Simulation summary

CdO₈Re₂ (space group P3̄m1, trigonal)
functional: HSE06
average in-plane hole effective mass (HSE06): 3.24 m_e